1. amorphous InGaZnO$_{4}$ with a low mass density of 5.24 g cm⁻³, Zn atom (bonded to 3 O and 1 H; to 4 O without the defect; 1.72 Å from the defect) at interstitial H (charge -1; as H on metal; nearest metals Zn at 1.6 Å, Zn at 1.7 Å, Ga at 3.0 Å, In at 3.1 Å and Zn at 3.1 Å): LAK on r2SCAN geometries (remark: such values missed their lab check; a learned potential made the glass; usually not the lowest form at this charge; includes a lasting rearrangement of the glass) ⁶⁷Zn C_Q -17.0 MHz